Computed values

At the MACE-MPA-0 (machine-learned potential) level, rhombohedral cobalt palladium platinum telluride (CoPd2PtTe6) [R-3] shows a softest optical mode frequency at q = 0 (negative if unstable) of 52.01 1/cm. At the PET-OMat-S (machine-learned potential) level, hexagonal manganese(II) carbodiimide [P6_3/mmc] (remark: not the ground state) shows a softest optical mode frequency at q = 0 (negative if unstable) of 74.22 1/cm. According to PET-OMAD-S (machine-learned potential), orthorhombic ordered HfSi0.5Ge0.5 [Pmmm] has a softest optical mode frequency at q = 0 (negative if unstable) of 81.94 1/cm. According to PBEsol, hexagonal lanthanum zinc silicide (La3Zn4Si2) [P-62m] has a softest optical mode frequency at q = 0 (negative if unstable) of 78.62 1/cm. At the MACE-MPA-0 (machine-learned potential) level, CrTi2ZrN4 [R3m] shows a softest optical mode frequency at q = 0 (negative if unstable) of 109.8 1/cm. According to SevenNet-0 (machine-learned potential), Sc6FeSe2 [P-62m] has a softest optical mode frequency at q = 0 (negative if unstable) of 66.08 1/cm. According to HSE06, AuHg4 [I4/m] has a softest optical mode frequency at q = 0 (negative if unstable) of -29.25 1/cm. At the PET-OMat-S (machine-learned potential) level, trigonal RuRh4Ni5 intermetallic [P3m1] shows a softest optical mode frequency at q = 0 (negative if unstable) of 38.87 1/cm. At the HSE06 level, Sc4ZrHg [P4/mmm] shows a softest optical mode frequency at q = 0 (negative if unstable) of 61.61 1/cm. According to PET-MAD-S 1.6 (machine-learned potential), La2ScTe [Cmme] has a softest optical mode frequency at q = 0 (negative if unstable) of -102.6 1/cm. According to SevenNet-l3i5 (machine-learned potential), Zn2Pb5S5Se2 [Cm] has a softest optical mode frequency at q = 0 (negative if unstable) of 26.75 1/cm. At the MACE-MPA-0 (machine-learned potential) level, Cd6STe5 [C2/m] shows a softest optical mode frequency at q = 0 (negative if unstable) of -95.43 1/cm. At the PET-OMAD-S (machine-learned potential) level, trigonal zirconium aluminum carbide (ZrAl5C4) [P3m1] shows a softest optical mode frequency at q = 0 (negative if unstable) of -47.21 1/cm. At the PET-OMat-S (machine-learned potential) level, monoclinic MnAu8Cu2 intermetallic [C2/m] shows a softest optical mode frequency at q = 0 (negative if unstable) of 49.13 1/cm. At the MACE-MPA-0 (machine-learned potential) level, BaCdSb2 [P4/nmm] shows a softest optical mode frequency at q = 0 (negative if unstable) of -94.72 1/cm. At the MACE-MPA-0 (machine-learned potential) level, tetragonal lithium iron selenide (LiFeSe2) [I-42d] (remark: not the ground state) shows a softest optical mode frequency at q = 0 (negative if unstable) of 45.67 1/cm. At the r2SCAN+D3(BJ) level, orthorhombic mercury oxide (+1.5% uniaxial strain along [100]) shows a softest optical mode frequency at q = 0 (negative if unstable) of 38.56 1/cm. At the PBEsol level, tetragonal Ta2W2Co intermetallic [I4/mmm] (remark: not the ground state) shows a softest optical mode frequency at q = 0 (negative if unstable) of 93.38 1/cm. According to r2SCAN, hexagonal uranium iron boride (UFe3B2) [P6/mmm] (+4.5% biaxial strain in the (0001) plane) has a softest optical mode frequency at q = 0 (negative if unstable) of 50.78 1/cm. According to r2SCAN+D3(BJ), triclinic CH3N3O2Se [P-1] (at 6 GPa) has a softest optical mode frequency at q = 0 (negative if unstable) of 57.97 1/cm. At the PBEsol level, tetragonal LaCu2Ga2 intermetallic [P4/nmm] shows a softest optical mode frequency at q = 0 (negative if unstable) of 42.67 1/cm. At the WC level, tetragonal magnesium dicarbide [I4/mmm] shows a softest optical mode frequency at q = 0 (negative if unstable) of 222.7 1/cm. At the PBEsol level, scheelite-type potassium tetraoxotechnetate(VII) [I4_1/a] (+0.8% biaxial strain in the (001) plane) shows a softest optical mode frequency at q = 0 (negative if unstable) of 63.77 1/cm, a mean electronic dielectric constant ε∞ of 2.800, a polarization-averaged long-wavelength refractive index of 1.673 and a signed birefringence (nε − nω) of 0.046. At the PET-OMat-S (machine-learned potential) level, rhombohedral gadolinium hafnium nitride (GdHfN2) [R-3m] shows a softest optical mode frequency at q = 0 (negative if unstable) of 109.8 1/cm. According to MEAM (force field), CrFe2Ni5 [I4/mmm] has a softest optical mode frequency at q = 0 (negative if unstable) of 100.2 1/cm. According to PBEsol, tetragonal Ca2MgAsN [P4/mmm] has a softest optical mode frequency at q = 0 (negative if unstable) of 56.98 1/cm. According to MACE-MPA-0 (machine-learned potential), tetragonal AgLiCdSiS4 [I-4] has a softest optical mode frequency at q = 0 (negative if unstable) of 45.37 1/cm. According to HSE06, tetragonal gold zinc germanide (Au5Zn4Ge) [P4/mmm] has a softest optical mode frequency at q = 0 (negative if unstable) of 29.34 1/cm. According to PET-OMat-S+D3(BJ) (machine-learned potential), rhombohedral Sb2S2Se [R-3m] has a softest optical mode frequency at q = 0 (negative if unstable) of 55.37 1/cm. At the PBEsol level, tetragonal hafnium rhodium indium silicide (HfRh4In2Si) [P4/mmm] shows a softest optical mode frequency at q = 0 (negative if unstable) of 89.21 1/cm. At the PBEsol level, tetragonal zirconium silver silicide (ZrAgSi2) [P4/nmm] shows a softest optical mode frequency at q = 0 (negative if unstable) of 77.17 1/cm. At the MACE-MPA-0 (machine-learned potential) level, Mn3Ga4 [Immm] shows a softest optical mode frequency at q = 0 (negative if unstable) of 41.67 1/cm.